Computed values

compound  symmetry  functional  Se–neighbour distance averaged over the 3 closest atoms [angstrom]  S–neighbour distance averaged over the 3 closest atoms [angstrom]
Sn2Se2S  Pm, No. 6  rVV10  2.838  2.787